First-principles data

PET-OMat-S (machine-learned potential) predicts that W2CoNi2Si4 in P3m1 has a Voigt–Reuss–Hill shear modulus of 51.72 GPa, a Hill-averaged Young's modulus of 141.3 GPa, an elastic stiffness coefficient c11 of 220.7 GPa, an elastic stiffness coefficient c12 of 139.7 GPa, an elastic stiffness coefficient c13 of 155.3 GPa and an elastic stiffness coefficient c33 of 252.8 GPa.